{"compound": "filled skutterudite BaOs4Sb12", "system": "start: PBEsol", "method": "G₀W₀@PBEsol", "τe at 2 eV (G₀W₀, PBEsol starting point) [fs]": 12.9, "hot-electron inelastic scattering length at 2 eV by G0W0 starting from PBEsol [nm]": 3.2, "quasihole lifetime at 2 eV from one-shot GW on top of PBEsol [fs]": 4.0, "hole λ_inel (2 eV, G₀W₀ on PBEsol) [nm]": 1.2, "hot-electron inelastic scattering length at 5 eV by G0W0 starting from PBEsol [nm]": 1.5}